First-principles data

r2SCAN meta-GGA run on Li₂WO₄·H₂O (Pna2₁) finished: modulus of elasticity in shear = 13 GPa, Young's modulus E = 33 GPa
r2SCAN meta-GGA run on RuIr₂Zn₉ (I4/mmm) finished: modulus of elasticity in shear = 65 GPa, Young's modulus E = 172 GPa
r2SCAN meta-GGA run on Ti24Nb25Ge23 (Pm) finished: modulus of elasticity in shear = 75 GPa, Young's modulus E = 195 GPa
r2SCAN meta-GGA run on ErCuOS (R-3m) finished: modulus of elasticity in shear = 59 GPa, Young's modulus E = 153 GPa
r²SCAN+rVV10 run on Na₃InGa₂O₆ (C2/m) finished: modulus of elasticity in shear = 78 GPa, Young's modulus E = 194 GPa
r²SCAN+rVV10 run on Mg₂HfTiN₄ (C2) finished: modulus of elasticity in shear = 151 GPa, Young's modulus E = 358 GPa
r²SCAN+rVV10 run on α-molybdenum trioxide finished: modulus of elasticity in shear = 49 GPa, Young's modulus E = 116 GPa
r2SCAN meta-GGA run on AgPdO₂ (Pmmm) finished: modulus of elasticity in shear = 21 GPa, Young's modulus E = 61 GPa
r2SCAN meta-GGA run on Hf₄Mn₇Bi₄ (P-3m1) finished: modulus of elasticity in shear = 30 GPa, Young's modulus E = 74 GPa
DFT (PBEsol) run on Ba₄SrNiBi₂ (Pbam) finished: modulus of elasticity in shear = 12 GPa, Young's modulus E = 31 GPa
r2SCAN meta-GGA run on Ca₆ZrO₈ (Fmmm) finished: modulus of elasticity in shear = 73 GPa, Young's modulus E = 181 GPa
r²SCAN+rVV10 run on In₃Te₄ (R-3m) finished: modulus of elasticity in shear = 17 GPa, Young's modulus E = 43 GPa
r2SCAN meta-GGA run on Rh3Al (I4/mmm) finished: modulus of elasticity in shear = 106 GPa, Young's modulus E = 277 GPa
r2SCAN meta-GGA run on CsCu6O8 (Immm) finished: modulus of elasticity in shear = 13 GPa, Young's modulus E = 33 GPa
r2SCAN meta-GGA run on TiRuIrGa (F-43m) finished: modulus of elasticity in shear = 134 GPa, Young's modulus E = 340 GPa
r2SCAN meta-GGA run on NiPtSn₂ (P-3m1) finished: modulus of elasticity in shear = 52 GPa, Young's modulus E = 138 GPa